Simulation summary

formula, space group, case, method, remark, total magnetization of the cell [Bohr magnetons], maximum site-projected spin moment [Bohr magnetons]
Cu2InAlSe4, "P-3m1, #164", "Va_In[0] defect, calculated in a cell of 32 atoms", DFT (PBE), doubtful, 0.003, 0.000
InGa3S4, "P3m1, #156", "Br_S defect (site 3 of 4), 1/16 substitution", HSE06 hybrid DFT, doubtful, 0.497, 0.032
wurtzite boron nitride, -, "B_i[0] defect, calculated in a cell of 36 atoms", DFT (PBEsol), doubtful, 0.312, 0.029
TaVO5, "Pnma, #62", "H_i[0] defect, calculated in a cell of 28 atoms", DFT (PBEsol), -, 1, 0.360
CsCNS, "Pnma, #62", "B_C defect, 1/8 substitution", DFT (PBE), -, 1, 0.236
Cd2Zn2S3Se, "P3m1, #156", "Li_Cd defect (next to 1 S and 3 Se), 1/8 substitution", HSE06 hybrid DFT, doubtful, 0.000, 0.000
hexagonal cesium magnesium trichloride, -, "Va_Mg[0] defect, calculated in a cell of 30 atoms", PBE+D3(BJ), "doubtful: the moment doesn't fit the electron count, so bands are partly filled on this k-mesh", 1.898, 0.177
HfTiCo2Sb2, "R3m, #160", "Hf_Sb[0] defect (4-fold site), calculated in a cell of 24 atoms", DFT (PBEsol), -, 0.963, 0.086